When the elementary step CCO* + * → C2* + O* on Pt(111) is calculated with harmonic transition-state theory on rev-vdW-DF2 (remark: this method missed its lab check on barriers), the 200 °C forward rate constant, log10(k/s⁻¹) is -27.8, the 300 °C forward rate constant, log10(k/s⁻¹) is -20.8, the 400 °C forward rate constant, log10(k/s⁻¹) is -15.9 and the log₁₀(k_−1/s⁻¹), reverse step, per site with θ = 1 for each reacting adsorbate, T = 300 °C is 0.0.
We ran RPBE//rev-vdW-DF2 on NH3* + O* → NH2* + OH* on Si-terminated tetragonal MoSi2(112) (remark: the surface itself rearranges; the barrier may be too low, as DFT didn't follow the whole path; a lower minimum lies just before the saddle) and found that its E_act vs. separately adsorbed reactants is 0.27 eV.
When a system of two uncharged Cr atoms in free space (head-on impact, CM-frame energies, lowest electronic state obtained) is calculated with scalar-relativistic Hartree-Fock (remark: not checked against measurements), the r_min at 10 eV is 1.460 angstrom, the r_min at 30 eV is 1.152 angstrom, the r_min at 100 eV is 0.887 angstrom, the r_min at 300 eV is 0.690 angstrom, the r_min at 1000 eV is 0.508 angstrom and the r_min at 3000 eV is 0.3418 angstrom.
When substitutional Fe on the Si site in zinc blende Si0.5Ge0.5 (space group #216) (ordered alloy, total magnetic moment 4 μB for q = 0 and 5 μB for q = -1) is calculated with HSE06 (remark: the spin is unsure; such energies were too low in their lab check), the photon energy of vertical emission on electron capture at charge 0, if radiative is 0.85 eV, the vertical optical transition energy for electron ionization at q = -1 is 0.94 eV, the Eem^vert (h⁺ capture, initial q = -1) is 0.16 eV and the vertical absorption energy for exciting a valence band electron to the defect at charge 0 is 0.25 eV.